Calculated properties

r2SCAN run on laurionite-type PbOHBr finished: electron density of states mass = 1.6 m_e, effective density of conduction states at 300 K = 5.2e+19 per cm³, distance to the next conduction band = 0.03 eV, hole mass = 1.5 m_e, hole density of states mass = 3.1 m_e, effective density of valence states at 300 K = 1.4e+20 per cm³